First-principles data

## orthorhombic ZnSnSbAs [I212121], 1/1 superlattice
PET-MAD-S 1.6 (machine-learned potential) results
cell volume per atom: 28.3 Å3/atom

## monoclinic ordered Hf0.5Zr0.5SnO4 [P21], 2/2 superlattice
r2SCAN results
harmonic average of the effective mass of holes over crystal directions: 1.716 m₀

## monoclinic ordered In0.5Al0.5Sb0.5As0.5 [Pm], 1/1 superlattice
PBE results
calculated bandgap energy: 0.00 eV

## tetragonal Cs2CdPbBr6 [P4/mmm], 2/2 superlattice
r2SCAN results
cell volume per atom: 38.1 Å3/atom

## orthorhombic ordered TiSi0.75Ge0.25 [Pmmm]
PBEsol results
D(E) averaged from about 0.4 eV below to about 0.4 eV above EF: 0.619 states/eV per atom

## orthorhombic TaWSiGe [Pmm2], 1/1 superlattice
MACE-MPA-0 (machine-learned potential) results
remark: doubtful: it relaxed to a cell whose proportions differ from the given one's by over 8%
bulk modulus K: 178 GPa

## tetragonal ordered Hf0.5Zr0.5Ge0.5Si0.5O4 [I-4], 1/1 superlattice
MACE-MPA-0 (machine-learned potential) results
formation energy per atom: -2.98 eV atom⁻¹

## MoSeTe, 2D sheet, bilayer, one layer rotated by 180°, Te directly above Se
vdW-DF results
adhesion energy between the two layers: 0.215 J m⁻²